Simulation summary

crystal & case & functional & remark & log10 of the fractional coverage of physisorbed or chemisorbed intact molecules in equilibrium with the gas at 250 °C, not counting reactions \\
\hline
amorphous SiO$_{2}$ surface bearing 4.1 OH groups per nm² & tricarbonyl(trimethylenemethane)ruthenium adsorbed on a full inhibitor layer of (tert-butyl)(dimethylamino)dimethylsilane (bound by SiMe2(tBu)(NMe2) + H* → SiC6H15* + C2H7N; 2.1 per nm²), less one molecule per cell,, 1.45 nm² cell, gas at 10 Pa & transition-state theory on optB88-vdW//r²SCAN+rVV10 & not checked against measurements; one patch of a glass that a learned potential made; the slab has a lower form; with estimated vibrations & -6.0 \\
NH$_{2}$/NH-terminated amorphous Si$_{3}$N$_{4}$ (4.3 NH$_{2}$/nm², 4.3 NH/nm²) & tetrakis(dimethylamido)hafnium adsorbed on a full inhibitor layer of acetic acid (bound by AcOH + NH2* → C2H3O2* + NH3; 4.3 per nm²), less one molecule per cell,, 1.16 nm² cell, gas at 10 Pa & transition-state theory on rev-vdW-DF2//r²SCAN+rVV10 & not checked against measurements; one patch of a glass that a learned potential made; the slab has a lower form; with estimated vibrations & -9.1 \\
bare Ru(0001) & bis(ethylcyclopentadienyl)ruthenium adsorbed, 1.01 nm² cell, gas at 10 Pa & transition-state theory on optB88-vdW//r²SCAN+rVV10 & not checked against measurements; crowded by its periodic images; the adsorbed molecule has a nearly broken bond & 0.0 \\
clean W(110) & H2O adsorbed on a full inhibitor layer of (dimethylamino)trimethylsilane (bound by SiMe3(NMe2) → SiC5H14N* + ½ H2; 2.0 per nm²), 1.48 nm² cell, gas at 10 Pa & transition-state theory on optB88-vdW//r²SCAN+rVV10 & r2SCAN+rVV10 missed its lab check on layers' densities and losses & -9.1 \\